Computed values

compound	space group	case	theory	result
ZnBeTe2	Cm, monoclinic	-	r2SCAN+rVV10 and r2SCAN	frequency ω of the strongest infrared-active mode 404 cm^-1; intensity of the strongest IR band 286 km/mol; combined IR intensity of all vibrational modes 1035 km/mol; highest longitudinal-optic (LO) polar mode frequency 482 cm^-1
Ba6ZrS8	Fm-3m, cubic	mobile holes (h⁺)	HSE06+SOC	thermopower at 900 K for a doping level of 1e+18 cm⁻³ 795 μV/K; thermopower at 900 K for a doping level of 1e+19 cm⁻³ 596 μV/K; thermopower at 900 K for a doping level of 1e+20 cm⁻³ 398 μV/K; thermopower at 900 K for a doping level of 1e+21 cm⁻³ 203 μV/K
Cu2CdGeTeS3	Cm, monoclinic	-	DFT (r2SCAN)	first-neighbor distance r(Ge–S) 2.27 Å; first-neighbor distance r(Cu–S) 2.29 Å; first-neighbor distance r(Cd–S) 2.55 Å; first-neighbor distance r(Ge–Te) 2.56 Å
WRu3	P-6m2, hexagonal	-	DFT (r2SCAN)	electrical resistivity at 300 K 18.0 μΩ-cm
BiTaO4	I41/a, tetragonal	mobile electrons	r2SCAN+SOC	thermopower at room temperature for a doping level of 1e+18 cm⁻³ -750 μV/K; thermopower at room temperature for a doping level of 1e+19 cm⁻³ -551 μV/K; thermopower at room temperature for a doping level of 1e+20 cm⁻³ -354 μV/K; thermopower at room temperature for a doping level of 1e+21 cm⁻³ -167 μV/K
MoO3	Pna21	at 600 K	DFT (r2SCAN)	3rd-order/2nd-order force ratio in percent for thermal displacements with classical statistics 19; percentage contribution of four-phonon processes to the scattering of heat-carrying phonons 21; coherence contribution to lattice thermal conductivity in percent 27
CaMg2WN4	Pmn21, orthorhombic	-	DFT (r2SCAN)	mean vibrational wavenumber of the Ca sublattice 225 cm^-1; mean vibrational wavenumber of the Mg sublattice 314 cm^-1; mean vibrational wavenumber of the W sublattice 200 cm^-1; mean vibrational wavenumber of the N sublattice 536 cm^-1
RbNbO3	P4mm	-	DFT (r2SCAN)	mean vibrational wavenumber of the Rb sublattice 98 cm^-1; mean vibrational wavenumber of the Nb sublattice 261 cm^-1; mean vibrational wavenumber of the O sublattice 406 cm^-1